| crystal | case | theory | remark | vertical ionization energy [eV] | adiabatic ionization energy [eV] |
|---|---|---|---|---|---|
| gaseous Zr(NMe2)3(OSiH3) | name: tris(dimethylamido)(siloxo)zirconium | ωB97M-V//ωB97X-D3(BJ) | not checked against measurements | 7.96 | 7.08 |